Simulation summary

AgCuHgSnS4 in I-4 / r2SCAN+rVV10 / formation energy: -0.34 eV/atom
GaPtNaO4 in Imma, orthorhombic / r2SCAN meta-GGA / volume: 11.1 Å³/atom
NbLa2KO6 in C2/m, monoclinic / HSE06 hybrid DFT / computed least direct gap: 5.27 eV
Mo5Ta in C2/m, monoclinic / r2SCAN+rVV10 / shear modulus: 123 GPa / Young's modulus: 319 GPa
Nb4Sr3Li2O13 in I4/mmm, tetragonal / r2SCAN meta-GGA / contrast of the reflectance between polarisations at 633 nm: 2 points / mean ε2 of the transitions between bands from 800 to 2500 nm: 6.0 / mean absorption of a small sphere in water from 700 to 1350 nm: 35.0 μm² per μm³ / mean absorption of a small sphere in water from 400 to 700 nm: 0.8 μm² per μm³
V2ZrCaO8 in I-4m2, tetragonal / Boltzmann equation in the hybrid HSE06 / share of the lattice thermal conductivity that is tunnelling between modes at 300 K by the Boltzmann equation in HSE06: 11.67 % / ratio of the best direction's lattice thermal conductivity to the worst's at 300 K by the Boltzmann equation in HSE06: 1.40 / lattice thermal conductivity in its worst direction at 300 K by the Boltzmann equation in HSE06: 4.62 W/(m K) / mean width of the phonons, as a share of their frequency, at 300 K by the Boltzmann equation in HSE06: 2.77 % / mean lattice thermal conductivity in HSE06 at 300 K: 5.2 W/(m K)
BiInTi6 in Pm-3, cubic, (210) slab / r2SCAN meta-GGA / surface energy: 1.59 J/m2
Bi2Si2O7 in C2/m, monoclinic / HSE06 hybrid DFT / formation energy: -2.10 eV/atom
CaSc2S4 in Pnma / Boltzmann equation in r2SCAN+rVV10 / share of the lattice thermal conductivity that is tunnelling between modes at 300 K by the Boltzmann equation in r2SCAN: 10.91 % / ratio of the best direction's lattice thermal conductivity to the worst's at 300 K by the Boltzmann equation in r2SCAN: 2.74 / lattice thermal conductivity in its worst direction at 300 K by the Boltzmann equation in r2SCAN: 2.25 W/(m K) / mean width of the phonons, as a share of their frequency, at 300 K by the Boltzmann equation in r2SCAN: 1.45 % / mean lattice thermal conductivity in r2SCAN with dispersion forces at 300 K: 3.84 W/(m K)
InMgCuTe3 in Cm, monoclinic / r2SCAN+rVV10 with independent particles and HSE06's gap, at long wavelengths / long-wave birefringence by independent particles: 0.078 / long-wave refractive index by independent particles: 2.80
SnSi2S6 in C2/c, monoclinic / AMSET without the carriers' screening of phonons (r2SCAN's bands fitted to HSE06's, with spin-orbit coupling) / mobility of holes at 600 K by AMSET: 2 cm²/(V s) / peak power factor with holes at 600 K by AMSET: 2.8 μW/(cm K²) / Seebeck coefficient with 10¹⁹ holes per cm³ at 600 K by AMSET: 495 μV/K / peak figure of merit with holes at 600 K for an assumed lattice: 0.16 / mobility of holes at 600 K by AMSET along the second-best axis: 2 cm²/(V s) / rate at which polar phonons scatter holes in the pure crystal at 600 K: 382.8 per ps
La3InTe6 in P21/m / r2SCAN+rVV10 / formation energy: -1.46 eV/atom